DFT results

r2SCAN gives cubic MoSc3N4 (space group I-43m, #217) a maximum thickness-shear electromechanical coupling coefficient k² of 0.0 %, a largest transverse piezoelectric stress coefficient e31,f of a film clamped in plane of 0.00 C/m² and a max. harvester FoM e31,f²/ε of 0.0 GPa.